Pd2Cs4Te3Se in Pm, no. 6 | HSE06 | avg. distance from Te to its 2 NNs: 2.646 Å | avg. distance from Se to its 2 NNs: 2.549 Å
Ge4Te3SSe4 in P1, no. 1 | rev-vdW-DF2 | avg. distance from Te to its 2 NNs: 2.620 Å
PtK2TeSe in C2/m, no. 12 | HSE06 | avg. distance from Te to its 2 NNs: 2.628 Å | avg. distance from Se to its 2 NNs: 2.500 Å
Sb2Ga2STe5 in Cm, no. 8 | r2SCAN+D3(BJ) | avg. distance from Te to its 2 NNs: 2.823 Å